DFT results

Within DFT-PBEsol, CdZnAt4 in P222_1 (+3.6% shear strain between [010] and [001]) is found to have a ΔE vs. the undeformed cell of 1.517 meV per atom and a τ_shear of 0.341 GPa.
Sn4SiGe3 in Pmm2 was studied in rev-vdW-DF2, where its electronic density of states near the Fermi level (within about 0.2 eV) equals 0.144 states/eV per atom.
Within revM06, PbCd4S5 in R3m (on the lattice of Cd4HgS5) is found to have a calculated smallest valence-to-conduction band gap at the same k-point of 3.567 eV.
Within MS-PBEl, TiMgN2 in R-3m (at 4.5 GPa) is found to have a calculated bandgap energy of 0.6 eV.
Within DFT-PBEsol, Mg2BaPAs in P3m1 is found to have a formation energy per atom of -0.9 eV per atom.
Within DFT-PBEsol, Al3Ga2N5 in I4/mmm (at 4 GPa) (remark: without LO-TO splitting) is found to have a highest optical phonon frequency at Γ of 777 1/cm.
ZnRu2Sc3 in P4/mmm was studied in DFT-PBEsol, where its atomic volume equals 17 Å³/atom.
Within Tersoff (force field), GeSi3 in Cmcm (-0.75% biaxial strain in the (001) plane) is found to have a ΔE vs. the undeformed cell of 1.424 meV per atom and a ⟨σ∥⟩ (tension positive) of -1.489 GPa.
Ni6TiHf in Cmmm was studied in SevenNet-0 (machine-learned potential), where its bulk modulus equals 191 GPa.
LaHfNbO6 in P-31c (+0.5% biaxial strain in the (0001) plane) was studied in r²SCAN-L, where its ΔE vs. the undeformed cell equals 0.601 meV per atom and its ⟨σ∥⟩ (tension positive) equals 1.438 GPa.
Sr4As2N in I4/mmm (on the lattice of Sr4Au2N) was studied in optB88-vdW, where its electronic density of states near the Fermi level (within about 0.2 eV) equals 0.743 states/eV per atom.
Within r²SCAN+D3(BJ), PtTe in R-3m (+1.6% biaxial strain in the (0001) plane) is found to have an electronic density of states near the Fermi level (within about 0.2 eV) of 0.451 states/eV per atom, a mean magnitude of the group velocity on the Fermi surface of 8.200 10⁵ m/s, a ΔE vs. the undeformed cell of 5.840 meV per atom and a ⟨σ∥⟩ (tension positive) of 2.554 GPa.